| compound | space group | system | functional | remark | substitution energy E_sub [eV] |
|---|---|---|---|---|---|
| Pt3In2 | #194 | Ta(In) defect (site 2 of 3), sublattice concentration 1/16 | DFT-HSE06 | - | 0.76 |
| AgBS2 | #161 | K(Ag) defect, sublattice concentration 1/6 | DFT (LDA) | doubtful: it includes the strain energy of another functional's geometry | -2.45 |
| ScRh4 | #12 | Lu(Sc) defect, sublattice concentration 1/6 | mBEEF | doubtful: it includes the strain energy of another functional's geometry | 0.45 |
| Rb2AgCoCl6 | Fm-3m | S substituting for Cl, 1 in 24 | DFT-PBEsol | doubtful | 1.83 |
| LaRh6Si3Sb | #187 | Ge(Si) defect, sublattice concentration 1/9 | DFT-HSE06 | - | 0.44 |
| Cd3HgSe4 | Pmn21 | As substituting for Se (site 1 of 3), 1 in 16 | SevenNet-l3i5+D3(BJ) (machine-learned potential) | - | 1.37 |
| titanite-type CaGe2O5 | C2/c | As substituting for Ge (6-fold site), 1 in 8 | DFT-PBEsol | - | 2.67 |
| Hf4GaGeC2 | #187 | Y(Hf) defect (site 2 of 2), sublattice concentration 1/16 | PET-MAD-S 1.6 (machine-learned potential) | - | 0.66 |
| ordered Cd0.6Zn0.4Se0.2Te0.8 | #22 | Br(Te) defect (next to 2 Cd and 2 Zn), sublattice concentration 1/12 | DFT-PBEsol | - | 0.50 |
| TiTa2Mo | Immm | Sn substituting for Ta, 1 in 18 | DFT-PBEsol | - | -0.17 |
| BaCu3InS4 | #40 | Ge(In) defect, sublattice concentration 1/4 | DFT-r2SCAN | - | 1.78 |
| Ni2GaSi | P4/mmm | Pd substituting for Ni, 1 in 16 | SOGGA | doubtful: it includes the strain energy of another functional's geometry | 0.28 |
| Ti3Sn | #221 | Gd(Ti) defect, sublattice concentration 1/24 | DFT-PBEsol | - | 0.52 |
| CN | #58 | B(C) defect, sublattice concentration 1/16 | LAK | doubtful: it includes the strain energy of another functional's geometry | -1.86 |
| C40 WSi2 | - | vanadium replacing Si, sublattice concentration 1/18 | SevenNet-l3i5+D3(BJ) (machine-learned potential) | - | -0.01 |
| hexagonal GeSb4Te7 | #164 | Nb(Sb) defect (site 2 of 2), sublattice concentration 1/16 | DFT-HSE06 | doubtful: it includes the strain energy of another functional's geometry | -0.43 |
| anatase TiO2 | I41/amd | Gd substituting for Ti, 1 in 10 | DFT-HSE06 | - | 3.44 |
| LaSn2Sb | #123 | Cd(Sb) defect, sublattice concentration 1/8 | PET-OMAD-S (machine-learned potential) | - | 0.18 |
| Sn5Ge7 | #143 | B(Ge) defect (next to 4 Sn), sublattice concentration 1/21 | DFT-PBEsol | - | 0.79 |
| Zr2IrNi3Si4 | P-4m2 | Ta substituting for Zr, 1 in 8 | DFT-PBEsol | - | 1.92 |
| BaCa2Mg | P4/mmm | Zn substituting for Mg, 1 in 8 | r2SCAN+D3(BJ)-ATM+SOC | - | -0.18 |
| LaRh4Sn6 | #121 | In(Sn) defect (site 1 of 2), sublattice concentration 1/18 | rev-vdW-DF2 | doubtful: it includes the strain energy of another functional's geometry | -0.43 |
| Sr2Pd5P2 | #123 | Ca(Sr) defect (16-fold site), sublattice concentration 1/8 | DFT-r2SCAN | - | -0.20 |
| δ-WN | P-6m2 | Cr substituting for W, 1 in 18 | DFT-PBEsol | - | -1.32 |